Computed values

Si(100)-(2×1), with one H on each dimer atom, then modified (added HCl: 5.1 per nm²), recoil ejection of SiH3 from the surface, kick along the outward normal to the group SiH3 as a whole, which has 1 Si-Si bond to the surface and whose Si lies 2.39 Å below the highest atom, 1.18 nm² cell at 0 K | DFT-r2SCAN (remark: Bader's method divides the host's own bonds unreliably) | Bader charge of the kicked Si (before the kick) 1.98 e | mean Bader charge of the Si bonded to it (before the kick) -0.04 e